Formula & Space group & System & Method & Remark & Result \\
\hline
bixbyite In2O3 & Ia-3 & Si on In's site next to interstitial O, charge 0, spin 1/2, on the In site with 6 O at a mean 2.19 Å, about C1 symmetry, nucleus: O with 4 In at 2.14 to 2.28 Å, 2.6 Å from the atom with the most spin & r2SCAN on HSE06 geometries & this charge is never the stable one; in a test radical the isotropic part was over 25% off the all-electron value & isotropic ¹⁷O hyperfine coupling a -10.2 MHz; axial ¹⁷O hyperfine coupling b (A∥ = a + 2b) -6.26 MHz \\
amorphous TiO2 network & - & reaction Ti-O + H2O → Ti-OH + H-O of one molecule with one Ti-O bond, for one representative 1.77 Å Ti–O bond, attacked Ti coordinated by 6 O, leaving O by 2 Ti, Ti–O–Ti angle 155° & rev-vdW-DF2 on r2SCAN+rVV10 geometries & not checked against measurements; a learned potential made the glass; other bonds change too; the search is unsure in glasses with a metal & energy of the molecule beside the bond before it reacts (relative to the free gas and the empty glass) 0.35 eV \\
a-InGaZnO (In:Ga:Zn = 2:1:2) & - & In atom (with a share of the trapped electrons; neighbours O at 2.15, 2.19, 2.32, 2.44 and 2.61 Å; nearest metal In at 2.83 Å; 2.63 Å from the defect) at interstitial H (charge -1; as a hydroxyl; nearest metals Ga at 2.3 Å, In at 2.4 Å, In at 2.6 Å, Zn at 2.7 Å and In at 2.9 Å) & HSE06 on r2SCAN geometries & such values missed their lab check, which had only other elements; a learned potential made the glass; metals trap two of the electrons, and in HSE06 such forms are almost never as stable as charge +1 & quadrupole coupling C_Q of ¹¹⁵In -405 MHz; field-gradient asymmetry η 0.55 \\
cleavage by aqueous HF of the P–O bond in the PSG cluster model PO(OH)2-OPO(OH)2 & - & 3 additional explicit H₂O, etchant at 1 mol L⁻¹, associative reaction path & PBE0-D3(BJ)/SMD//B3LYP-D4 & this method missed its lab check; the change with temperature is unreliable & log10 of the Eyring rate per bond in s⁻¹ (80 °C, 1 mol/L of etchant) -0.4 \\
SiO2(101) (α-cristobalite, 4.9 F/nm²) & - & etch step (*O)2SiF2 + HF(g) + HF(g) → (*O)SiF3 + *OH + HF(g) (HF breaking the Si-O back bond, with a second HF as the proton's relay; once the site has reacted with 1 HF), periodic slab with a lateral area of 1.63 nm² & HSE06-D3(BJ)//r2SCAN+rVV10 & r2SCAN+rVV10 missed its lab check on barriers & activation barrier (from the adsorbed state) 1.00 eV; transition-state energy (relative to the separated reactants) 0.44 eV; reverse barrier (from the adsorbed products) 0.79 eV \\
a-Si3N4 with 4.3 NH2/nm² and 4.3 NH/nm² & - & surface Si atom (bonded to 3 N, and to O of the adsorbate; 1.4 Å below the adsorbate-free surface's top heavy atom) beside intact adsorbed RuO4, areal coverage of 0.86 per square nanometer & r2SCAN+rVV10 & one small patch, and a learned potential made the glass; the surface is metastable, as it has a lower form; a bond of the surface opens & shortest bond length Si-N 1.71 Å; longest bond length Si-N 1.79 Å; bond length Si-O (to the adsorbate) 1.66 Å \\
gaseous SiMe(NHMe) & - & name: methyl(methylamido)silicon & ωB97X-D3(BJ) & - & Hirshfeld charge on the Si atom 0.18 e; Hirshfeld charge on the methyl ligand -0.13 e; Hirshfeld charge on the methylamido ligand -0.06 e \\
diamond cubic Si & Fd-3m & Zn on Si's site next to Zn on Si's site, charge 0, spin 1, about D3d symmetry, nucleus: Si with 4 Si at 2.36 Å, 2.36 Å from the atom with the most spin, mean of 6 alike & PBEsol on HSE06 geometries & the ground state is unsure; probably depends on the cell's size & net spin on the atom (in its Voronoi cell) 0.011 electrons \\
reactant complex of the gas-phase ligand exchange NbH3Cp2 + Al(CH3)3 → NbH2(CH3)Cp2 + AlH(CH3)2 & - & 2S+1 = 1 & PBE0-D3(BJ)//ωB97X-D3(BJ) & not checked against measurements & enthalpy at 298 K relative to the separated reactants -72.1 kJ/mol \\
the Σ3 (112) twin boundary in B20 CoSi & - & - & LDA + Landauer transport & the same calculation in r2SCAN missed its lab check on pure metals' clean boundaries; sensitive to the cell, as the crystal has few channels; its magnetic state is unsure & specific resistance 19.9 fΩ m²; mean electron reflection probability 61.2 %; Landauer conductance per area 0.03069 ×10¹⁵ S/m² \\
Si-O hydrolysis step in acidic wet etching of SiO2 (modeled by the Si(OSiH3)(OH)F-OSiH3 cluster) with aqueous H3O⁺ & - & 3 additional explicit H₂O, etchant at 1 mol L⁻¹, associative reaction path & LC-ωPBE-D3(BJ)/SMD//B3LYP-D4 & this method missed its lab check; probably too high, as the hydronium must stay beside the bond & Gibbs energy of the reactant complex relative to the separated reactants (25 °C) 38.3 kJ/mol; Gibbs energy of the first transition state relative to the separated reactants (Si-O forms, 25 °C) 68.7 kJ/mol; Gibbs energy of the first intermediate relative to the separated reactants (adduct, 25 °C) 69.8 kJ/mol; Gibbs energy of the second transition state relative to the separated reactants (2 H transfers, 25 °C) 81.1 kJ/mol; Gibbs energy of the second intermediate relative to the separated reactants (adduct, 25 °C) 77.9 kJ/mol; Gibbs energy of the third transition state relative to the separated reactants (Si-O breaks, 25 °C) 83.9 kJ/mol \\
3C-SiC (F-43m) with Al on 3.7% of the Si sites (1.8×10²¹ cm⁻³) & - & periodic array of neutral dopants, at the undoped r2SCAN lattice, no spin-orbit coupling & LAK on r2SCAN geometries & the same calculation in HSE06 missed its lab check & calculated change in the band gap (undoped host with as many holes in jellium) 0.049 eV; optical effective mass (undoped host with as many holes in jellium) 0.718 m_e; unscreened plasma energy (undoped host with as many holes in jellium) 1.85 eV \\
amorphous InZnO_x (In/Zn = 2/1) & - & O atom (bonded to 1 In and 3 Zn; 3.33 Å from the defect) at an O vacancy holding one H (charge +1; as H on metal; the missing O was bonded to 3 In and 1 Zn; nearest metals Zn at 2.2 Å, In at 2.2 Å, In at 2.3 Å, In at 2.3 Å and Zn at 3.4 Å) & DFT (r2SCAN) & not checked against measurements; a learned potential made the glass; without the cell's charged background, about 0.2 eV higher per unit of positive charge; with the core hole its sign may differ & initial-state O 1s binding-energy shift (relative to its element's mean in the defect-free film) 0.18 eV; initial-state O 1s binding-energy shift (relative to the same atom without the defect) -0.06 eV \\
gas-phase bond fission of Al(SiH3)Cl2 yielding Al(SiH3)Cl + Cl & - & - & r2SCAN-D4//ωB97X-D3(BJ) & not checked against measurements & bond dissociation energy at 0 K 4.92 eV \\
monoclinic hafnia & - & Nb–vacancy complex (Nb_Hf–V_O), 4-fold Hf-coordinated O site, mean distance 2.20 Å, total magnetic moment 0 μB for q = +1 and 1 μB for q = 0 & DD-r2SCAN & the host also self-traps holes; such values missed their lab check & vertical emission energy if radiative (hole capture at charge 0) 3.39 eV; vertical photoionization energy (hole release from charge +1) 5.12 eV \\
a-InGaZnO (In:Ga:Zn = 3:1:2) & - & In atom (bonded to 5 O; 3.64 Å from the defect) at interstitial H (charge -1; as H on metal; nearest metals Ga at 1.8 Å, In at 1.8 Å, Zn at 2.9 Å, In at 3.0 Å and In at 3.3 Å) & HSE06 on r2SCAN geometries & such values missed their lab check, which had only other elements; a learned potential made the glass; usually not the lowest form at this charge & quadrupole coupling C_Q of ¹¹⁵In 308 MHz \\